Simulation summary

- (101) tetragonal Zr<sub>2</sub>Ni<sub>2</sub>GaBi surface (I-42d), terminated by a half-occupied layer of Ni over ZrBi, Ni and ZrGa, from the bulk band edges: r2SCAN meta-GGA E<sub>vac</sub> − E<sub>CBM</sub> 3.7 eV
- (001) orthorhombic Sr<sub>3</sub>Cu<sub>2</sub>O<sub>5</sub> surface (Immm), terminated by O over Sr: r2SCAN meta-GGA surface formation energy 0.7 J/m2
- wurtzite ZnO (P6<sub>3</sub>mc), arsenic interstitial defect: HSE06 hybrid DFT (remark: further charges may be stable) E(+3/+1) - E<sub>VBM</sub> 2.03 eV, E<sub>CBM</sub> - E(+3/+1) 0.50 eV, E(+1/0) - E<sub>VBM</sub> 2.17 eV, E<sub>CBM</sub> - E(+1/0) 0.36 eV
- monoclinic Ba<sub>2</sub>P<sub>2</sub>S<sub>6</sub> (P2<sub>1</sub>/c), arsenic at the sulfur position, 4e Wyckoff site, (x, y, z) = (0.31, 0.53, 0.25): r²SCAN+rVV10 with HSE06 band edges number of unpaired spins in charge state +3 0.00, number of unpaired spins in charge state +2 1, number of unpaired spins in charge state +1 0.00, number of unpaired spins in charge state 0 1, number of unpaired spins in charge state -1 0.00
- TiSn3O8 (Immm), Al on Sn's site, site 2b at 0 0.5 0.5: r²SCAN with HSE06 band edges full width at half maximum of the emission band at 300 K for electron capture at charge 0 0.66 eV
- tetragonal Al<sub>2</sub>CS (I-42d), carbon-on-sulfur antisite defect: DD-RSH-CAM (remark: further charges may be stable) E(+4/+2) - E<sub>VBM</sub> 0.52 eV, E<sub>CBM</sub> - E(+4/+2) 2.39 eV, E(+2/−1) - E<sub>VBM</sub> 1.14 eV, E<sub>CBM</sub> - E(+2/−1) 1.77 eV, E(−1/−2) - E<sub>VBM</sub> 1.72 eV, E<sub>CBM</sub> - E(−1/−2) 1.19 eV
- tetragonal SrAl<sub>4</sub> (I4/mmm), copper dissolved at low concentration: r2SCAN meta-GGA (remark: it replaces Al) enthalpy of solution at saturation -0.08 eV, ΔV -11.1 Å³ per solute atom, strongest solute–vacancy binding energy among neighboring sites -0.21 eV
- alpha-quartz SiO<sub>2</sub>, oxygen vacancy next to hafnium at the silicon position: HSE06 hybrid DFT (remark: Hf_Si–v_O(+2) may not be converged) E<sub>b</sub> for (Hf<sub>Si</sub>-V<sub>O</sub>)[+2] from Hf<sub>Si</sub>[0] + V<sub>O</sub>[+2] (isolated defects minus complex) 1.61 eV
- (11-23) huntite-type YGa<sub>3</sub>(BO<sub>3</sub>)<sub>4</sub> surface, terminated by O over 2 O and B and, on the other side, terminated by O over 2 O: r2SCAN meta-GGA average surface energy 1.11 J/m2, position of filled surface states above the valence band edge 0.92 eV, unoccupied surface-state position below the conduction band edge 1.75 eV, mean direction-averaged surface stress (tensile positive) 1.8 N/m
- scheelite-type CaSeO<sub>4</sub>, lithium interstitial defect, atomic chemical potentials pinned by the products of host decomposition: r²SCAN with HSE06 band edges (remark: further charges may be stable) formation energy (E<sub>F</sub> = E<sub>g</sub>/2) 0.92 eV
- orthorhombic C<sub>10</sub>H<sub>8</sub>CdN<sub>6</sub>S<sub>2</sub> (Cmce), sulfur vacancy, atomic chemical potentials pinned by the products of host decomposition: r²SCAN+rVV10 with HSE06 band edges formation energy in the 0 charge state with the Fermi level at the valence band maximum 1.13 eV
- (001) orthorhombic BaSi surface (Cmcm), terminated by BaSi over BaSi: r2SCAN meta-GGA surface formation energy 0.5 J/m2
- Sc<sub>0.233</sub>Mg<sub>0.767</sub>Se (Fm-3m), random mixed crystal: r2SCAN meta-GGA atomic volume 21 Å³/atom
- hexagonal GaSe (P-6m2), hydrogen interstitial defect: r²SCAN+rVV10 with HSE06 band edges ZPL position for hole capture by a center of charge 0 1.07 eV, reorganisation energy λ for hole capture by a centre of charge 0 1.49 eV
- monoclinic Ga<sub>2</sub>O<sub>3</sub>, titanium at the gallium position next to nitrogen at the oxygen position: HSE06 hybrid DFT (remark: N_O–Ti_Ga(+5) may not be converged; the host may rearrange around N_O–Ti_Ga(+5); shallow levels aren't counted) most positive stable charge state 5 e
- orthorhombic CdZnS<sub>2</sub> (Pmc2<sub>1</sub>), sulfur-on-cadmium antisite defect, in the growth environment that most promotes this defect: r²SCAN with HSE06 band edges (remark: further charges may be stable) formation energy in the +2 charge state with the Fermi level at the valence band maximum 1.14 eV, formation energy in the +1 charge state with the Fermi level at the valence band maximum 1.17 eV, formation energy in the 0 charge state with the Fermi level at the valence band maximum 1.91 eV, formation energy in the -1 charge state with the Fermi level at the valence band maximum 3.75 eV, formation energy in the -2 charge state with the Fermi level at the valence band maximum 5.56 eV